DFT results

| compound | space group | case | theory | remark | surface energy [J/m2] |
|---|---|---|---|---|---|
| (11-20) AlInCu2Se4 surface | P-3m1 | 5.9 Å thick film | MACE-MPA-0 (machine-learned potential) | - | 0.2 |
| Zn5S3Se2 | R3m | (11-20) surface, 3.9 Å film | GGA-PBE | doubtful: it includes the strain energy of another functional's geometry | 0.3 |
| MoC | F-43m | (110) surface, 11.5 Å film | PET-OMat-S (machine-learned potential) | - | 1.5 |
| rock-salt TiN | Fm-3m | (110) surface, 8.9 Å film | GGA-PBEsol | - | 3.0 |
| (110) Al7Co surface | P2/m | 9.6 Å thick film | PET-OMat-S (machine-learned potential) | - | 0.6 |
| WMoSi2 | P-3m1 | (10-10) surface, 10.7 Å film | r²SCAN+rVV10 | doubtful: it includes the strain energy of another functional's geometry | 2.5 |
| SrCa2MgPb2 | Pmn21 | (100) surface, 10.2 Å film | GGA-PBE | - | 0.6 |
| (0001) GaCu3 surface | P63/mmc | 4.3 Å thick film | PET-OMAD-S (machine-learned potential) | - | 1.3 |
| (100) Zn3Cd2Se4Te surface | Imm2 | 8.5 Å thick film | PET-MAD-S 1.6 (machine-learned potential) | - | 0.3 |
| LiAlO2 | P41212 | (001) surface, 4.7 Å film | GGA-PBEsol | - | 1.7 |
| modderite (cobalt arsenide) | - | (010) surface plane, 5.2 Å thick film | r²SCAN+rVV10 | doubtful: it includes the strain energy of another functional's geometry | 1.6 |
| (10-10) Zr2HfCN2 surface | P-3m1 | 11.2 Å thick film | GGA-PBE | doubtful: it includes the strain energy of another functional's geometry | 2.7 |
| (101) NiCoSi4 surface | P4/mmm | 12.3 Å thick film | DFT-LDA | - | 1.7 |
| (001) Sn4Ni3 surface | C2/m | 15.0 Å thick film | GGA-PBEsol | - | 1.1 |
| (110) Ni2Fe surface | I4/mmm | 7.1 Å thick film | EAM (force field) | - | 1.8 |
| (11-20) MgGePAs surface | R3m | 6.0 Å thick film | PBE+D3 | doubtful: it includes the strain energy of another functional's geometry | 0.6 |
| GaTaO4 (gallium tantalate) | Pmc21 | (010) surface plane, 5.0 Å thick film | SevenNet-0 (machine-learned potential) | - | 0.3 |
| (100) α-tungsten diphosphide surface | - | 14.8 Å thick film | GGA-PBEsol | - | 1.8 |
| (010) SnZnCa2 surface | Amm2 | 6.5 Å thick film | PET-OMAD-S (machine-learned potential) | - | 0.7 |
| TiWGa6 | C2/m | (010) surface, 9.5 Å film | GGA-PBE | - | 1.3 |
| (110) CoMnTaSc surface | P4mm | 4.3 Å thick film | SevenNet-0 (machine-learned potential) | - | 1.6 |
| GeCSi4 | P-1 | (110) surface, 13.8 Å film | WC | doubtful: it includes the strain energy of another functional's geometry | 1.9 |
| (101) AuZr4P surface | P4/mcc | 4.1 Å thick film | GGA-PBEsol | - | 1.7 |
| SnS2 | I-42d | (110) surface, 11.7 Å film | r²SCAN | - | 0.6 |